Calculations on bis(cyclopentadienyl)ruthenium adsorbed on a full inhibitor layer of butanal (bound by butanal → C4H7O* + ½ H2; 3.8 per nm²) on Ru(0001) (clean surface) (simulation cell cross-section 1.57 nm²) with transition-state theory on r2SCAN+rVV10 (remark: not checked against measurements; with estimated vibrations) yield an Ea(molecular desorption, 250 °C) in the Arrhenius rate law of 0.61 eV, a log10 of the pre-exponential for desorption of the adsorbed molecule without reaction, in s⁻¹, at 250 °C of 16.3, a log10(k_des/s⁻¹) for molecular desorption at 150 °C of 9.0, a log10(k_des/s⁻¹) for molecular desorption at 250 °C of 10.4 and a log10(k_des/s⁻¹) for molecular desorption at 350 °C of 11.4.
Calculations on the gas-phase reaction RuO4 + HOSiH2OSiH2OH → RuO3(OSiH2OSiH2OH)(OH) (second reactant: a molecular model of a pair of neighbouring silanols; surface modeled: silica) with ωB97M-V//ωB97X-D3(BJ) yield an Eckart transmission coefficient for the highest-energy transition state at 100 °C of 2.1, an Eckart transmission coefficient for the highest-energy transition state at 200 °C of 1.6, an Eckart transmission coefficient for the highest-energy transition state at 300 °C of 1.4 and an Eckart transmission coefficient for the highest-energy transition state at 400 °C of 1.3.